First-principles data

The recoil ejection of TiO2 from the surface of initially bare TiN(100), then modified (N replaced by O: 5.6 per nm²) (kick along the outward normal to the group TiO2 as a whole with ligands that it shared with its neighbours, which has 3 Ti-N and 8 O-Ti bonds to the surface and whose Ti lies 0.27 Å below the highest atom, 0.71 nm² cell at 0 K, one trajectory after a recoil of 17.42 eV) was studied in r²SCAN molecular dynamics, where its TiO2 center-of-mass kinetic energy along the surface normal at 79.86 fs equals 2.99 eV, its TiO2 center-of-mass kinetic energy along the surface normal at 99.89 fs equals 2.19 eV and its TiO2 center-of-mass kinetic energy along the surface normal at 122.47 fs equals 1.92 eV.